Calculated properties

orthorhombic Cs₂PtCl₂Br₂ [Pmm2, orthorhombic], neutral Br vacancy, 28-atom host supercell
functional: WC
remark: doubtful
calculated widest gap near the Fermi level: 1.466 eV

trigonal CsAgPbF₆ [P312, trigonal]
functional: r²SCAN
calculated widest gap near the Fermi level: 2.684 eV
calculated gap between filled and empty levels: 1.658 eV